Ru(0001)-p(2×2)-O (θ = 1/4, hcp sites), surface Ru atom (bonded to 9 Ru, and to Cl of the adsorbate; 1.2 Å below the adsorbate-free surface's top heavy atom; one of 2 alike) beside intact adsorbed InCl3, coverage 0.99 × 10¹⁴ cm⁻² by r2SCAN+rVV10 (remark: partly dissociated, with a bond stretched by over 18%; at best metastable, as a reacted form is lower) -> lower end of the Ru–Ru bond-length range 2.58 Å, length of the longest ruthenium–ruthenium bond 2.72 Å, surface–adsorbate Ru–Cl bond length 2.39 Å